DFT results

tetragonal RbKCdO2 in I4mm, no. 107, (110) surface plane, t_film = 11.3 Å by HSE => calculated smallest direct gap 3.020 eV
Y2Se3 in C2/c, (010) surface, 12.0 Å film by GW (G0W0@PBE) => calculated smallest direct gap 3.286 eV
Na2AgAsS4 in I-4, (100) surface, 3.5 Å film by HSE => calculated smallest direct gap 3.329 eV
Al6PAs5 in Cm, (010) surface, 6.0 Å film by GGA-PBEsol => calculated smallest direct gap 0.334 eV
NaScS2 in R-3m, (11-20) surface, 7.4 Å film by TM => calculated smallest direct gap 2.243 eV
monoclinic BiSb3Se4Te2 in Cm, no. 8, freestanding sheet, layer count 3 by HSE06@PBE => calculated smallest direct gap 0.978 eV
tetragonal SrGaN in P4/nmm, no. 129, (100) surface plane, t_film = 5.7 Å by r²SCAN => calculated smallest direct gap 1.009 eV
monoclinic Pb2CdSeTe2 in C2/m, no. 12, (100) surface plane, t_film = 13.0 Å by HSE => calculated smallest direct gap 1.569 eV